{"compound": "CsNaVCl₆", "space_group": "C2, no. 5", "method": "r²SCAN+U+rVV10", "nearest neighbours (V–Cl) [Å]": 2.30, "nearest neighbours (Na–Cl) [Å]": 2.72, "nearest neighbours (Cs–Cl) [Å]": 3.40}
{"compound": "YS₂Cl₂", "space_group": "P-1, no. 2", "method": "r²SCAN+rVV10", "nearest neighbours (S–S) [Å]": 1.99, "nearest neighbours (Y–Cl) [Å]": 2.62}
{"compound": "Ti4AlC2Sb", "space_group": "P-6m2", "method": "r2SCAN", "nearest neighbours (Ti–C) [Å]": 2.13, "nearest neighbours (Ti–Al) [Å]": 2.89, "nearest neighbours (Ti–Sb) [Å]": 2.90}
{"compound": "Cu₅Ge", "space_group": "R32, no. 155", "method": "r2SCAN", "nearest neighbours (Cu–Cu) [Å]": 2.56, "nearest neighbours (Cu–Ge) [Å]": 2.57}